{"compound": "monoclinic HfO2(-111) hydroxylated to 2.3 bridged and 2.3 terminal OH groups/nm²", "system": "surface O atom (bonded to H and 3 Hf; 1.1 Å below the adsorbate-free surface's top heavy atom) beside reacted PCl3 (split into Cl2P (on Hf and O) and Cl (on Hf)), coverage 0.76 × 10¹⁴ cm⁻²", "method": "r2SCAN ΔSCF on r2SCAN+rVV10 geometries", "remark": "its lab check passed, but had no case like this; other products may be lower", "O 1s core ionization energy (relative to the vacuum level of the surface with no adsorbate, calibrated using one experimental peak) [eV]": 537.44, "O 1s chemical shift referenced to the substrate's own O 1s line [eV]": 2.24, "O 1s initial-state shift vs. the substrate line [eV]": 1.26, "core-hole screening contribution to the O 1s BE shift relative to the substrate signal [eV]": 0.98}